First-principles data

[DFT-r2SCAN] La2 Mn1 Ni9 [Cmmm]: La 5d PDOS per atom integrated over occupied states = 2.6, mean energy of the filled lanthanum 5d states measured from the Fermi level = -2.81 eV, La 4f PDOS per atom integrated over occupied states = 0.3, mean energy of the filled lanthanum 4f states measured from the Fermi level = -1.80 eV, Mn 3d PDOS per atom integrated over occupied states = 5.6, mean energy of the filled manganese 3d states measured from the Fermi level = -2.84 eV
[r²SCAN+rVV10] ZrSnBi [P4/nmm]: Zr 4d PDOS per atom integrated over occupied states = 3.1, mean energy of the filled zirconium 4d states measured from the Fermi level = -1.72 eV, Sn 5s PDOS per atom integrated over occupied states = 1.3, mean energy of the filled tin 5s states measured from the Fermi level = -7.59 eV, Sn 5p PDOS per atom integrated over occupied states = 2.7, Bi 6s PDOS per atom integrated over occupied states = 1.7
[DFT-r2SCAN] W2AlGe3 [P4mm]: W 5d PDOS per atom integrated over occupied states = 5.3, mean energy of the filled tungsten 5d states measured from the Fermi level = -2.48 eV, Al 3p PDOS per atom integrated over occupied states = 2.1, mean energy of the filled aluminum 3p states measured from the Fermi level = -4.44 eV, Ge 4s PDOS per atom integrated over occupied states = 1.3, mean energy of the filled germanium 4s states measured from the Fermi level = -8.83 eV
[DFT-r2SCAN] Ag1 Cu1 Y1 [P21/c]: Y 4d PDOS per atom integrated over occupied states = 2.2, mean energy of the filled yttrium 4d states measured from the Fermi level = -2.20 eV, Cu 3d PDOS per atom integrated over occupied states = 9.7, mean energy of the filled copper 3d states measured from the Fermi level = -3.24 eV, Ag 4d PDOS per atom integrated over occupied states = 9.8, mean energy of the filled silver 4d states measured from the Fermi level = -5.31 eV
[r²SCAN+rVV10] C6H12N2O5 [C2/c]: C 2p PDOS per atom integrated over occupied states = 2.4, occupied C 2p band center relative to the valence band maximum = -5.24 eV, H 1s PDOS per atom integrated over occupied states = 0.6, occupied H 1s band center relative to the valence band maximum = -5.51 eV, O 2p PDOS per atom integrated over occupied states = 4.5, occupied O 2p band center relative to the valence band maximum = -3.34 eV
[DFT-r2SCAN] Cs1 F4 H2 Tl1 [I422]: Cs 5p PDOS per atom integrated over occupied states = 5.9, occupied Cs 5p band center relative to the valence band maximum = -5.09 eV, Tl 6s PDOS per atom integrated over occupied states = 1.9, occupied Tl 6s band center relative to the valence band maximum = -2.02 eV, Tl 6p PDOS per atom integrated over occupied states = 0.4, occupied Tl 6p band center relative to the valence band maximum = -2.90 eV
[r²SCAN+rVV10] TlNbOBr4 [C2]: Tl 6s PDOS per atom integrated over occupied states = 1.9, occupied Tl 6s band center relative to the valence band maximum = -3.54 eV, Tl 6p PDOS per atom integrated over occupied states = 0.6, occupied Tl 6p band center relative to the valence band maximum = -2.51 eV, Nb 4d PDOS per atom integrated over occupied states = 3.0, occupied Nb 4d band center relative to the valence band maximum = -3.71 eV
[DFT-r2SCAN] F4 In1 Sc1 [C2/c]: Sc 3d PDOS per atom integrated over occupied states = 1.0, occupied Sc 3d band center relative to the valence band maximum = -6.05 eV, In 5s PDOS per atom integrated over occupied states = 1.8, occupied In 5s band center relative to the valence band maximum = -1.79 eV, In 5p PDOS per atom integrated over occupied states = 0.5, occupied In 5p band center relative to the valence band maximum = -3.98 eV
[r²SCAN+rVV10] CuC5NH3I4 [P-1]: H 1s PDOS per atom integrated over occupied states = 0.6, occupied H 1s band center relative to the valence band maximum = -7.17 eV, I 5p PDOS per atom integrated over occupied states = 5.0, occupied I 5p band center relative to the valence band maximum = -2.74 eV
[r²SCAN+U] Br6 In2 Li1 Np1 [P21/c]: Br 4p PDOS per atom integrated over occupied states = 5.4, occupied Br 4p band center relative to the valence band maximum = -2.48 eV
[r²SCAN+U] quadruple perovskite BiMn7O12 [C2/m]: Bi 6s PDOS per atom integrated over occupied states = 1.9, mean energy of the filled bismuth 6s states measured from the Fermi level = -10.44 eV, Bi 6p PDOS per atom integrated over occupied states = 1.3, mean energy of the filled bismuth 6p states measured from the Fermi level = -5.36 eV, Mn 3d PDOS per atom integrated over occupied states = 4.9, mean energy of the filled manganese 3d states measured from the Fermi level = -4.70 eV
[DFT-r2SCAN] Cr1 Cu4 Te4 [I-42m]: Cu 3d PDOS per atom integrated over occupied states = 9.8, mean energy of the filled copper 3d states measured from the Fermi level = -2.65 eV, Cr 3d PDOS per atom integrated over occupied states = 5.0, mean energy of the filled chromium 3d states measured from the Fermi level = -1.85 eV, Te 5s PDOS per atom integrated over occupied states = 1.8, mean energy of the filled tellurium 5s states measured from the Fermi level = -11.65 eV